Within r²SCAN+rVV10 and r²SCAN, SrBi2Ta2O9 (space group Cmc21) (remark: signs depend on the cell's orientation) is found to have a piezoelectric stress coefficient (e15) of 0.83 C/m², a piezoelectric stress coefficient (e24) of 0.17 C/m², a piezoelectric stress coefficient (e31) of 0.14 C/m², a piezoelectric stress coefficient (e32) of 0.23 C/m² and a piezoelectric stress coefficient (e33) of 0.67 C/m². Rb2Ca2Si3O9 (space group Pc) was studied in r2SCAN (remark: signs depend on the cell's orientation), where its piezoelectric stress coefficient (e11) equals 0.26 C/m², its piezoelectric stress coefficient (e12) equals 0.04 C/m², its piezoelectric stress coefficient (e13) equals 0.09 C/m², its piezoelectric stress coefficient (e15) equals 0.07 C/m², its piezoelectric stress coefficient (e24) equals -0.34 C/m² and its piezoelectric stress coefficient (e26) equals 0.03 C/m². Within r2SCAN, half-Heusler TiNiSn (space group F-43m) (remark: signs depend on the cell's orientation) is found to have a piezoelectric stress coefficient (e14) of -0.76 C/m². Within r²SCAN+rVV10 and r²SCAN, orthorhombic SiS (silicon monosulfide) (space group Cmc2_1, no. 36) (remark: signs depend on the cell's orientation) is found to have a piezoelectric stress coefficient (e15) of -0.03 C/m², a piezoelectric stress coefficient (e24) of 0.01 C/m², a piezoelectric stress coefficient (e31) of 0.01 C/m², a piezoelectric stress coefficient (e32) of -0.11 C/m² and a piezoelectric stress coefficient (e33) of -0.38 C/m². Within r2SCAN, rhombohedral KIO3 (potassium iodate) (space group R3c, no. 161) (remark: signs depend on the cell's orientation) is found to have a piezoelectric stress coefficient (e15) of 0.41 C/m², a piezoelectric stress coefficient (e22) of 0.04 C/m², a piezoelectric stress coefficient (e31) of 0.48 C/m² and a piezoelectric stress coefficient (e33) of 1.36 C/m². hexagonal lithium zinc antimonide was studied in r2SCAN (remark: signs depend on the cell's orientation), where its piezoelectric stress coefficient (e15) equals -0.06 C/m², its piezoelectric stress coefficient (e31) equals -0.36 C/m² and its piezoelectric stress coefficient (e33) equals 0.42 C/m². triclinic FeGe4P4 (space group P1, no. 1) was studied in r2SCAN (remark: signs depend on the cell's orientation), where its piezoelectric stress coefficient (e31) equals 0.03 C/m², its piezoelectric stress coefficient (e32) equals -0.02 C/m², its piezoelectric stress coefficient (e33) equals 0.15 C/m², its piezoelectric stress coefficient (e34) equals 0.05 C/m², its piezoelectric stress coefficient (e35) equals -0.09 C/m² and its piezoelectric stress coefficient (e36) equals 0.07 C/m². rhombohedral BiNi2ScO6 (space group R3, no. 146) was studied in r²SCAN+U and HSE06 (remark: signs depend on the cell's orientation), where its piezoelectric stress coefficient (e11) equals -0.02 C/m², its piezoelectric stress coefficient (e14) equals -0.04 C/m², its piezoelectric stress coefficient (e15) equals -0.31 C/m², its piezoelectric stress coefficient (e22) equals -0.21 C/m², its piezoelectric stress coefficient (e31) equals 0.21 C/m² and its piezoelectric stress coefficient (e33) equals 0.72 C/m². Mg2Sn3O8 (space group P63mc) was studied in r2SCAN (remark: signs depend on the cell's orientation), where its piezoelectric stress coefficient (e15) equals -0.05 C/m², its piezoelectric stress coefficient (e31) equals 0.10 C/m² and its piezoelectric stress coefficient (e33) equals -0.60 C/m². Within r2SCAN, HgAl2S4 (space group I-4) (remark: signs depend on the cell's orientation) is found to have a piezoelectric stress coefficient (e14) of 0.34 C/m², a piezoelectric stress coefficient (e15) of -0.21 C/m², a piezoelectric stress coefficient (e31) of -0.14 C/m² and a piezoelectric stress coefficient (e36) of 0.23 C/m². SnGeS2 (space group Pmc21) was studied in r²SCAN+rVV10 and r²SCAN (remark: signs depend on the cell's orientation), where its piezoelectric stress coefficient (e15) equals -0.06 C/m², its piezoelectric stress coefficient (e24) equals -0.15 C/m², its piezoelectric stress coefficient (e31) equals -0.45 C/m², its piezoelectric stress coefficient (e32) equals -0.39 C/m² and its piezoelectric stress coefficient (e33) equals -1.04 C/m². Within r2SCAN, orthorhombic Ag5PS4Cl2 (space group Amm2, no. 38) (remark: signs depend on the cell's orientation) is found to have a piezoelectric stress coefficient (e15) of -0.23 C/m², a piezoelectric stress coefficient (e24) of -0.45 C/m², a piezoelectric stress coefficient (e31) of 0.05 C/m², a piezoelectric stress coefficient (e32) of -0.41 C/m² and a piezoelectric stress coefficient (e33) of -0.13 C/m². Within r2SCAN, monoclinic Zn2VIO7 (space group Pc, no. 7) (remark: signs depend on the cell's orientation) is found to have a piezoelectric stress coefficient (e31) of -0.45 C/m², a piezoelectric stress coefficient (e32) of -0.90 C/m², a piezoelectric stress coefficient (e33) of -0.87 C/m² and a piezoelectric stress coefficient (e35) of -0.06 C/m². Sr2MgSbAs (space group Cmc21) was studied in r²SCAN+rVV10 and r²SCAN (remark: signs depend on the cell's orientation), where its piezoelectric stress coefficient (e15) equals 0.03 C/m², its piezoelectric stress coefficient (e24) equals -0.35 C/m², its piezoelectric stress coefficient (e31) equals 0.17 C/m², its piezoelectric stress coefficient (e32) equals -0.40 C/m² and its piezoelectric stress coefficient (e33) equals 0.16 C/m². Within r²SCAN+U and HSE06, monoclinic MgMn3CrO8 (space group Cm, no. 8) (remark: signs depend on the cell's orientation) is found to have a piezoelectric stress coefficient (e11) of 0.01 C/m², a piezoelectric stress coefficient (e12) of -0.18 C/m², a piezoelectric stress coefficient (e13) of -0.06 C/m², a piezoelectric stress coefficient (e15) of -0.15 C/m², a piezoelectric stress coefficient (e24) of -0.14 C/m² and a piezoelectric stress coefficient (e26) of -0.12 C/m². orthorhombic SrZnO2 (strontium zinc oxide) (space group Pna2_1, no. 33) was studied in r2SCAN (remark: signs depend on the cell's orientation), where its piezoelectric stress coefficient (e15) equals -0.51 C/m², its piezoelectric stress coefficient (e24) equals -0.41 C/m², its piezoelectric stress coefficient (e31) equals -0.79 C/m², its piezoelectric stress coefficient (e32) equals -0.88 C/m² and its piezoelectric stress coefficient (e33) equals 1.38 C/m².